Computed values

## dissociation of adsorbed Ta(NH3)F3 to adsorbed TaF3 and NH3 on N-terminated ε-TaN(10-11)
rev-vdW-DF2 results
Ta–N distance in the transition state, breaking bond: 2.73 Å
magnitude of the imaginary vibrational wavenumber at the saddle point, slab kept rigid: 162 1/cm
net QTAIM charge on the adsorbate in the transition state: 0.06 e
change in forward activation energy on including zero-point energy: -0.04 eV

## silicon-I, point defect Zr_Si, global-minimum configuration found for each charge state
HSE results
change in defect formation energy at -1.5% volumetric strain under hydrostatic deformation, charge state 0: 53 meV
change in defect formation energy at +1.5% volumetric strain under hydrostatic deformation, charge state 0: -61 meV
change in defect formation energy at -2% biaxial strain in the (001) plane, most favorable orientation, charge state 0: 49 meV
change in defect formation energy at +2% biaxial strain in the (001) plane, most favorable orientation, charge state 0: -139 meV
strain-induced shift in formation energy for the lowest-energy defect orientation, uniaxial stress along [110], -1% strain, q = 0: -46 meV
strain-induced shift in formation energy for the lowest-energy defect orientation, uniaxial stress along [110], +1% strain, q = 0: -87 meV

## scandium trialuminide (Al3Sc) [Pm-3m], freestanding 0.94 nm thick membrane with (111) surface orientation, made, thickness 4 ML, temperature 300 K, current direction [1-21]
PBEsol on rescaled r2SCAN geometries results
remark: not checked against measurements
ballistic conductance per unit width: 6.28 G₀/nm
conductance per unit cross-section in the ballistic limit: 0.517 ×10¹⁵ S/m²
Sharvin conductance per unit area relative to the bulk value: 0.912
relative conductivity σ/σ_bulk (constant-τ approximation, same τ for both): 0.435

## gas-phase reaction AlH(CH3)Cl → Al(CH3) + HCl
ωB97M-V//PBE0-D3(BJ) results
remark: this method missed its lab check on main-group barriers
activation enthalpy of an individual reaction step at 298 K: 297.7 kJ/mol